WTi₅C₃N₃ (#99) by PET-MAD-S 1.6 (machine-learned potential) => cell volume per atom 9.9 Å3/atom
TaSi5Mo2Ru4 (I4/mmm) by rMS-RPBEl => cell volume per atom 13.5 Å3/atom
Ca2SnSiAs4 (I-4) by HSE => cell volume per atom 26.9 Å3/atom
BaGeAs2O8 (C2/m), -1% biaxial strain in the (001) plane by SevenNet-l3i5+D3(BJ) (machine-learned potential) => cell volume per atom 14.0 Å3/atom